First-principles data

- dimerized Si(100)-(2×1) surface saturated with one H atom per dimer atom, reaction Mo(C6H6)2 → Mo(C6H6)* + C6H6, 1.18 nm² supercell: HSE06-D3(BJ)//r2SCAN+rVV10 (remark: r2SCAN+rVV10 missed its lab check on barriers; a lower path may exist; other bonds change too; the saddle covers only part of the step) activation energy from the adsorbed state 1.84 eV
- AlClI2* dissociation to AlI2* + Cl* on the NiAl(110) surface exposing both Al and Ni: harmonic transition-state theory on optB88-vdW//rev-vdW-DF2 (remark: the same calculation in rev-vdW-DF2 missed its lab check on barriers) lg(k_rev/s⁻¹) at 300 °C, site-normalised, unit coverages 11.9, log10 of the probability of reaction per surface impingement from the gas at 300 °C 0.0
- HfZrO4 (hafnium zirconate) [Pc], O self-interstitial (O(i)), polar orthorhombic phase, Hf and Zr in alternate (001) planes, charge +1, spin 1/2, about C1 symmetry, nucleus: Hf with 7 O at 2.04 to 2.22 Å, 2.14 Å from the atom with the most spin: PBEsol on HSE06 geometries (remark: this charge is never the stable one) ∫(ρ↑ − ρ↓) dV over the atom's Voronoi cell -0.002 electrons
- amorphous InGaZnO4 of low density (5.24 g/cm³), O atom (bonded to 1 In, 1 Ga and 1 Zn; 3.57 Å from the defect) at an O vacancy (charge 0; the missing O was bonded to 1 In and 2 Zn; nearest metals In at 1.7 Å, Zn at 1.7 Å, Zn at 2.9 Å, Ga at 3.1 Å and Ga at 3.3 Å): r2SCAN (remark: not checked against measurements; a learned potential made the glass; with the core hole its sign may differ) initial-state O 1s core-level binding energy shift relative to the O average in the defect-free film -0.03 eV, initial-state O 1s core-level binding energy shift relative to the same atom in the defect-free structure 0.10 eV